Calculated properties

With rMS-RPBEl, we obtain for Cu2Pt3 (P-3m1) a density of states within about 0.2 eV of the Fermi energy of 1.401 states/eV per atom.
With r2SCAN+SOC, we obtain for AgInSn2 (P4/mmm) (+2.25% shear strain between [100] and [001]) a density of states within about 0.2 eV of the Fermi energy of 0.395 states/eV per atom, a ⟨vF⟩ of 9.538 10⁵ m/s, a strain energy of -0.097 meV atom⁻¹ and a shear stress τ of 0.017 GPa.
Calculations on CoGeMn2 (F-43m) with r2SCAN (remark: doubtful: the run may have ended in a false, metastable or unconverged electronic or spin state) yield a density of states within about 0.2 eV of the Fermi energy of 0.450 states/eV per atom, a ⟨vF⟩ of 4.255 10⁵ m/s, a spin polarization around the Fermi energy of -17.53 % and a maximum spin magnetic moment on a single atom of 3.846 μ_B.
With HSE06, we obtain for NiAs-type SeTi ((11-20)-plane biaxial strain: -2%) a density of states within about 0.2 eV of the Fermi energy of 0.294 states/eV per atom, a strain energy of 6.704 meV atom⁻¹ and an average in-plane stress (tensile positive) of -4.159 GPa.